Calculated properties

Compound  Symmetry  Functional  Result
CdSeO3·H2O  Pnma, No. 62  r2SCAN+rVV10  enthalpy of formation -1.12 eV atom⁻¹
Br4ClInK4  I4/m, No. 87  r2SCAN+rVV10 shifted to the HSE06 gap  n∞ 1.76; electronic contribution to the dielectric constant 3.09; optical constant n at 589 nm 1.81; long-wavelength birefringence 0.004; birefringence (λ = 589 nm) 0.006; Abbe number 18
CaMnOSe  Pca2_1, No. 29  r2SCAN  electron effective mass along b 0.34 m₀; electron effective mass me* along the c direction 0.49 m₀; conduction-band effective mass along a 0.51 m₀
Mn3NiO8Zn2  C2/m, No. 12  r2SCAN+U  band gap pressure coefficient -0.3 meV/GPa; calculated band-gap deformation potential dE_g/d ln V 0.05 eV; calculated slope of the minimum direct gap vs. ln(V/V0) 0.59 eV; d ln μ/d ln V of the magnetic moment μ 0.31; bulk modulus 180 GPa
Rb2ThCl8  C2/m  r2SCAN+rVV10  per-atom electron population of the occupied Rb(4p) states 6.0; mean energy of the filled rubidium 4p states measured from the valence band edge -8.81 eV; per-atom electron population of the occupied Th(6d) states 2.0; per-atom electron population of the occupied Th(5f) states 0.6; mean energy of the filled thorium 5f states measured from the valence band edge -1.07 eV; per-atom electron population of the occupied Cl(3p) states 5.4
PPa4SSe2  P2/m, No. 10  HSE06  maximum absolute site-projected moment within Pa spheres 0.87 μB
Mg3NiPt2In3  P-62m  r2SCAN  per-atom electron population of the occupied Ni(3d) states 9.0; band center ε_3d − EF of occupied Ni states -1.76 eV; per-atom electron population of the occupied Pt(5d) states 9.3; band center ε_5d − EF of occupied Pt states -3.17 eV; per-atom electron population of the occupied In(5s) states 1.3; band center ε_5s − EF of occupied In states -5.90 eV
LaNiRuAs2  P4/nmm  r2SCAN  worst-axis resistivity scaling figure of merit ρ0 × λ 23.1 ×10⁻¹⁶ Ω m²